Simulation summary

Compound  System  Functional  Remark  Interfacial OH formation energy relative to the stoichiometric interface, with O2 and H2 at 0 K and no corrections [eV per OH added]
short-circuited W(110)/HfO2(001)/W(110) capacitor with a polar Pca2_1 film  8 cation planes thick, bcc W strained to fit the film, abrupt single-domain model, polarization counted from cubic fluorite, with 1/2 O added and 1/2 H added for each outermost cation at its top interface, polarized toward the top interface  PBEsol on r2SCAN+rVV10 geometries  not checked against measurements; includes any change in the interface's reconstruction  -4.35